DFT results

compound	space group	case	theory	remark	net moment [μB/atom]
Co₃Ge	No. 221	-	HSE06	-	1.2
Mn₅Os	No. 65	-	vdW-DF	doubtful: the run may have ended in a false, metastable or unconverged electronic or spin state	0.0
F₄NiZn	No. 82	-	PBEsol	-	0.3
BaF₆Ir	No. 166	(112̄0) plane strained biaxially by -1.5%	PBEsol	-	0.1